Computed values

r2SCAN+rVV10 run on freestanding ZrO2 membrane with (100) faces and 6 cation layers, derived from the monoclinic P21/c polymorph, with 2 HF taken up on each face per 28 Å² cell (remark: not checked against measurements) finished: surface stress f along the 5.23 Å cell axis (f > 0 for tension) = -0.56 N/m, surface stress f_⊥ (perpendicular to the 5.23 Å cell edge, positive for tension) = 1.06 N/m, magnitude of the shear component of the surface stress along the 5.23 Å axis = 0.00 N/m
r²SCAN run on interstitial H in amorphous In-Ga-Sn oxide (In:Ga:Sn = 4:1:1), charge +1, as a hydroxyl whose O is bonded to Ga at 1.90 Å, In at 2.12 Å, with the next O 1.88 Å from H (remark: a learned potential made the glass; this method's wavenumbers just missed their lab check) finished: harmonic ν(O-H) = 3397 1/cm, O–H distance = 0.982 Å, Bader net charge on hydrogen = 0.61 e
r²SCAN run on NbAs (I41md), free-standing 0.59 nm thick (001) film, 4 atomic layers, unlike faces with the top one Nb-terminated (remark: this method missed its lab check on elements' work functions; magnetic here, unlike the bulk, perhaps spuriously) finished: electron work function W, mean of the top and bottom sides = 4.52 eV
HSE run on O vacancy in a sandwich of monoclinic HfO2(010) between Pt(111) electrodes, 9.7 Å from the electrode's outer plane at interface 2, in the monoclinic HfO2, at a site bonded to 3 Hf, 9.4×10¹³ per cm² (remark: one site in one model; includes a wider rearrangement of the stack; a lone defect's would differ; includes a false magnetism of the electrode; far spins add noise; not checked against measurements) finished: defect formation energy at the electrode Fermi level, referenced to O2 molecules = 5.20 eV, reaction energy for O scavenging from this site by the electrode, interstitial incorporation in its interior (negative = exothermic) = 6.36 eV, O transfer energy from this site to the nearer interface (negative = favourable) = 2.80 eV
r²SCAN run on regular O atom near the interface of amorphous SiO2 on β-Ga2O3(-201), 0.4 Å into the amorphous SiO2 from interface 2, total charge +1, reaction: O-H → H on another O, sought towards the channel's middle (remark: one path at one site in one model; only H's modes are counted; not checked against measurements) finished: ΔZPE of the forward barrier for H = -0.128 eV, change in forward barrier height due to zero-point energy, deuterated = -0.091 eV, ΔZPE‡_rev (H) = -0.138 eV, ΔE_ZPE,rev (D) = -0.097 eV, change in reaction energy due to zero-point energy, for hydrogen = 0.010 eV, ZPE(final state) − ZPE(initial state), D isotope = 0.007 eV
r2SCAN+rVV10 run on a free-standing (100) film of 6 cation layers cut from polar orthorhombic (Pca21) Hf0.5Zr0.5O2, polar axis c, Hf and Zr in alternate planes, with 4 H2O taken up on each face per 26 Å² cell (remark: not checked against measurements) finished: mean cation–anion bond length in cation layer 1 (numbered from the positively polarized face) = 2.136 Å, mean cation–anion bond length in cation layer 2 (numbered from the positively polarized face) = 2.140 Å, mean cation–anion bond length in cation layer 3 (numbered from the positively polarized face) = 2.140 Å, mean cation–anion bond length in cation layer 4 (numbered from the positively polarized face) = 2.140 Å, mean cation–anion bond length in cation layer 5 (numbered from the positively polarized face) = 2.140 Å, mean cation–anion bond length in cation layer 6 (numbered from the positively polarized face) = 2.136 Å
r2SCAN+SOC + Boltzmann transport with a constant mean free path run on Lu3Ge4 (Cmcm), r2SCAN structure, axes a < b < c (remark: the same calculation in r2SCAN missed its lab check) finished: apparent charge-carrier density from the modulus of the mean Hall constant at 295 K = 1.04 ×10²² cm⁻³, μ_H/λ at 295 K (mean free path λ in nm) = 2.23 cm²/Vs
RPBE//rev-vdW-DF2 run on reaction Ta(Cp)* → Ta* + (Cp)* on Si-terminated TaSi2(10-12) (remark: this method puts whole depositions too far uphill) finished: ΔE_rxn (species adsorbed separately) = 2.67 eV
GGA-PBEsol run on isolated Mo adatom at a close-packed step edge of Ta(110) finished: nearest-neighbor Ta distance at the step foot = 2.44 Å, Bader partial charge at the base of the step = -0.54 e, magnitude of the Hirshfeld spin moment at the step's foot = 0.00 μB
PBEsol + dilute-defect thermodynamics run on HfAl (Cmcm), 0.2 at.% excess Hf (remark: the same calculation in r2SCAN missed its lab check on diffusion in compounds; a lower path may exist) finished: Q_eff ∥ c (300 °C, Al antisite-vacancy pair, formation + migration) = 7.31 eV, effective diffusion activation energy parallel to c at 300 °C, divacancy mechanism, including formation and migration terms = 5.37 eV
LC-ωPBE-D3(BJ)/SMD//B3LYP-D4 run on the aqueous cleavage of the Si-O bond of Si(OH)3-OSi(OH)3 (a cluster model of SiO2) by acid hydrolysis with H3O⁺, 2 further explicit waters, etchant at 1 mol/L, associative path (remark: this method missed its lab check; probably too high, as the hydronium must stay beside the bond) finished: Gibbs free energy of activation ΔG‡ at 25 °C for the greatest climb from the reactants or any previously reached minimum = 86.8 kJ/mol, log10 of the Eyring rate constant per bond (s⁻¹) at 25 °C and 1 M etchant = -2.4
r2SCAN+rVV10//rev-vdW-DF2 run on CH3CC(a) → CH2CC(a) + H(a) on the Cu(111) facet (remark: the same calculation in rev-vdW-DF2 missed its lab check) finished: energy barrier for the surface reaction from the adsorbed initial state = 1.26 eV